First-principles data

HSE06 gives the SnZnSbAs (001) surface (Cc) (outermost layer a half layer of SbAs, subsurface ZnSn, from the bulk band edges) an E_vac − E_VBM of 4.87 eV.